[CCSD(T)//ωB97X-D3(BJ)] gas-phase ion-pair formation e⁻ + NiCl2(OMe2) → NiCl2⁻ + Me2O⁺ + e⁻ (remark: not checked against measurements): thermochemical threshold energy at 0 K = 7.87 eV
[r2SCAN-D4//ωB97X-D3(BJ)] gas-phase dissociative electron attachment e⁻ + Mn(EtCp)(OH) → Mn(EtCp) + OH⁻ (remark: not checked against measurements): thermochemical threshold energy at 0 K = 2.44 eV
[B2GP-PLYP-D3(BJ)//ωB97X-D3(BJ)] gas-phase dissociative ionization e⁻ + V(O)Et3 → V(O)Et2⁺ + C2H5 + 2 e⁻ (remark: not checked against measurements): thermochemical threshold energy at 0 K = 8.94 eV
[r2SCAN-D4//ωB97X-D3(BJ)] the gas-phase dissociative electron attachment e⁻ + Ti(NMe2)3(O2CH) → Ti(NMe2)3⁻ + O2CH (remark: not checked against measurements; a ground state's spin is unsure): thermochemical threshold energy at 0 K = 4.89 eV